First-principles data

Within r2SCAN+rVV10, initially adsorbate-free monoclinic ZrO2(-111) after uptake of 10.5 HBr per nm² (A = 1.33 nm² per surface cell) (remark: a rebuilt layer, which a real surface needn't reach; from a provisional projection) is found to have a mean ICOHP of the intact O–Zr back bonds before modification, for surface O bonded to 1 H of the added atoms of -4.38 eV and a ⟨ICOHP⟩ of intact O–Zr backbonds, after modification, surface O with 1 added H of -4.32 eV.